DFT results

According to PBEsol, ZnSnAsSb (R3m) (-2% uniaxial strain along [1-100]) has a strain averaged over the two transverse directions of 0.544 %.